DFT results

Pa3Ni4Si4 in Immm by DFT-r2SCAN => ħω_p 2.05 eV, Fermi-surface rms average of vF 1.84 ×10⁵ m/s, ρ0λ product 23.2 ×10⁻¹⁶ Ω m², ħω_p,min 1.92 eV, plasma frequency along the direction where it is highest 2.25 eV, ρ × λ (best axis) 19.7 ×10⁻¹⁶ Ω m²
Zr2Ni2Rh in P4/mbm by DFT-r2SCAN => minimum Ni–Ni interatomic distance 2.38 Å, minimum Zr–Ni interatomic distance 2.53 Å, minimum Ni–Rh interatomic distance 2.74 Å
GdRh2In in P4/mmm by DFT-r2SCAN => CIELAB lightness L* 79, a* coordinate in CIELAB color space -2, CIELAB b* (+ yellow, − blue) 10, colour coordinate C* (CIELAB) 10
LaFeTeO6 in P-31c by r2SCAN+U => average electron effective mass 11.00 m_e